ωB97M-V/SMD//B3LYP-D4 predicts that the aqueous cleavage of the Si-H bond of Si(OSiH3)2(SiH3)-H (a cluster model of silicon's native oxide) by water (3 further explicit waters, in pure water, associative path) (remark: this method missed its lab check) has a Gibbs free energy barrier at 25 °C (largest rise from the reactants or any preceding minimum) of 95.6 kJ/mol and a log10 of the Eyring rate constant per bond (s⁻¹) in pure water at 25 °C of -4.0.
RPBE//rev-vdW-DF2 gives SiH3N(CH3)2(a) → N(CH3)2(a) + SiH3(a) at the Si-terminated Mo5Si3(110) surface (remark: not checked against measurements) a reaction energy E_rxn, non-interacting separate adsorbates of -0.58 eV.
rev-vdW-DF2//r²SCAN+rVV10 gives the reaction Si3H8 → SiH(SiH3)2* + H* on amorphous Al2O3 with 7.2 OH per nm² (1.11 nm² cell) (remark: not checked against measurements; a product has no bond to the surface, and might desorb; one patch of a glass that a learned potential made; the slab has a lower form) a ΔE, separated reactants → adsorbed products, annealed surface of -0.18 eV.
transition-state theory on ωB97M-V//r²SCAN+rVV10 gives the reaction O-H* + Hf(MeCp)2Me2 → O-Hf(MeCp)Me2* + MeCpH (Hf(MeCp)2Me2 = dimethylbis(methylcyclopentadienyl)hafnium) at a full inhibitor layer of aniline (bound by aniline + OH* → C6H6N* + H2O; 4.2 per nm²), less one molecule per cell, on amorphous HfO2 with 6.7×10¹⁴ OH/cm² (1.19 nm² slab cell, gas phase at 10 Pa) (remark: not checked against measurements; a surface atom is drawn up, over an unknown barrier; an unconfirmed saddle; one patch of a glass that a learned potential made; with estimated vibrations) a lg(k/s⁻¹) for the reaction starting from the adsorbed state, 250 °C of -18.0.
r²SCAN+rVV10//rev-vdW-DF2 predicts that the loss of one H atom from adsorbed BHF to the Mo(111) surface, leaving BF* and H* (remark: not checked against measurements) has a reaction energy E_rxn, non-interacting separate adsorbates of -0.17 eV.
DFT (r2SCAN) gives Si dangling bond back-bonded to one Ge, one O and one Si near the interface of HfO2/SiO2 on Si0.75Ge0.25(001) pseudomorphically strained to Si (0.6 Å into the Si0.75Ge0.25 from interface 1, the upper (001) face of Si0.75Ge0.25 against SiO2, total charge +1, reaction: Si-H + H on an anion → bare Si + H2) (remark: one path at one site in one model; the reactants have a lower arrangement; only H's modes are counted, with one too many at the saddle; the same calculation in HSE06 missed its lab check) a ΔE_ZPE‡ (forward, H) of -0.101 eV, a ZPE(TS) − ZPE(initial state), D isotope of -0.071 eV, a ΔE_ZPE,rev (H) of 0.058 eV, a ZPE correction to the reverse activation energy (D) of 0.041 eV, a ZPE correction to the reaction energy (H) of -0.159 eV and a change in reaction energy due to zero-point energy, deuterated of -0.113 eV.
r²SCAN+rVV10 predicts that a (001) slab of ZrO2 in the polar orthorhombic Pca2_1 phase between the NiO2 faces of shorted LaNiO3(001) electrodes (8 cation planes thick, cubic perovskite LaNiO3 strained to fit the film, abrupt single-domain model, polarization counted from cubic fluorite, at the interface that the polarization points toward) (remark: not checked against measurements; the electrode is strained by up to 5.7%; an electrode reconstructed) has a number of contacts per unit area between film O and electrode Ni atoms of 7.5 per nm², a minimum O(film)–Ni(electrode) interatomic distance d_min of 1.86 angstrom, a mean contact distance between the film's oxygen and the electrode's nickel atoms of 1.86 angstrom, a number of contacts per unit area between film Zr and electrode O atoms of 22.5 per nm², a minimum Zr(film)–O(electrode) interatomic distance d_min of 2.29 angstrom and a mean contact distance between the film's zirconium and the electrode's oxygen atoms of 2.36 angstrom.
DFT (r2SCAN) predicts that a Zn atom (neighbours O at 1.89, 1.94, 1.97 and 2.32 Å; nearest metal Zn at 3.21 Å; 1.89 Å from the defect) at an O vacancy (charge +2; the missing O was bonded to 1 In, 1 Ga and 2 Zn; nearest metals Zn at 1.9 Å, In at 2.4 Å, Zn at 2.8 Å, Ga at 2.8 Å and Ga at 3.6 Å) in amorphous indium gallium zinc oxide with an atomic ratio of In:Ga:Zn = 2:1:1 (remark: not checked against measurements; a learned potential made the glass; includes a lasting rearrangement of the glass; without the cell's charged background, about 0.2 eV higher per unit of positive charge; with the core hole its sign may differ) has a Zn 1s binding energy shift in the initial-state approximation, relative to the Zn mean in the pristine film of 0.35 eV and a ΔEB(Zn 1s, initial state) with respect to the same site in the defect-free cell of 0.49 eV.
optB88-vdW//rev-vdW-DF2 gives the bond-breaking step that turns adsorbed ScHBr2 into adsorbed ScBr2 plus hydrogen adatom on Al/Sc-terminated Al3Sc(111) (remark: this method puts whole depositions too far uphill) a reaction energy E_rxn, non-interacting separate adsorbates of -0.07 eV.
harmonic transition-state theory on rev-vdW-DF2 gives the reaction Ru(EtCp)* + O* → Ru(cyclo[C(CHCH3)CHCHCHCH])* + OH* on Ru(10-11) (remark: this method missed its lab check on barriers; the barrier may be too low, as DFT didn't follow the whole path) a log10 of the forward rate constant in s⁻¹ at 200 °C, per site at unit coverages of -1.3, a log10 of the forward rate constant in s⁻¹ at 300 °C, per site at unit coverages of 1.2, a log10 of the forward rate constant in s⁻¹ at 400 °C, per site at unit coverages of 3.0 and a log10 of the reverse rate constant in s⁻¹ at 300 °C, per site at unit coverages of 2.2.
DD-PBE0 on r²SCAN geometries gives an extra K atom in amorphous Si3N4 (Fermi level at mid-gap) (remark: not checked against measurements; a learned potential made the glass; the guest binds to a flaw of the glass in some cells) a lowest-energy charge state of 1 e.
DFT (r2SCAN) gives an O atom (bonded to 1 Ga and 2 Zn at 1.83 to 1.95 Å) in amorphous indium gallium zinc oxide with an atomic ratio of In:Ga:Zn = 1:1:2 (defect-free, melt-quenched sample 1) (remark: such values missed their lab check; a learned potential made the glass; the sign means little, as η is near 1) a ¹⁷O C_Q of -2.43 MHz and an EFG asymmetry parameter η of 0.90.
r²SCAN+rVV10 gives the reaction Cl(g) + H* → HCl(g) (abstraction by a radical) at a surface Ge atom on H-covered Ge(111) (1.25 nm² cell) (remark: not checked against measurements) an adsorption energy before reaction, E(adsorbed) − E(separated) of -1.62 eV, a reaction energy ΔE, separated reactants → separated products of -1.40 eV, a reaction energy excluding product desorption (separated reactants to adsorbed products) of -1.66 eV and a ΔE_des of the gaseous product of 0.26 eV.
rev-vdW-DF2 predicts that SiHCH3 adsorbed on Ru/Si-terminated CsCl-type RuSi(110) has a nearest surface Ru distance from adsorbate Si of 2.31 angstrom, a nearest-neighbour distance from adsorbate Si to surface Si of 2.45 angstrom, a nearest surface Ru distance from adsorbate H of 1.70 angstrom, an adsorbate C–H bond length of 1.10 angstrom, an adsorbate C–Si bond length of 1.87 angstrom and an adsorbate Si–H bond length of 1.80 angstrom.
DD-PBE0 gives interstitial H in amorphous InGaZnO4 of low density (5.53 g/cm³) (168-atom sample no. 6) (remark: a learned potential made the glass; not checked against measurements) a charge transition level ε(+1/-1) below the CBM using the lowest-energy site of each charge state (-1 state restricted to the hydride) of -0.26 eV and a +1/-1 transition level depth below the conduction band edge, from the global-minimum site of each charge state of 0.11 eV.
PBE0-D3(BJ)//ωB97X-D3(BJ) gives the gas-phase dissociative ionization e⁻ + HfCp(OH)3 → Hf(OH)3⁺ + Cp + 2 e⁻ (remark: not checked against measurements) a minimum energy thermochemically required for the reaction at 0 K of 10.44 eV.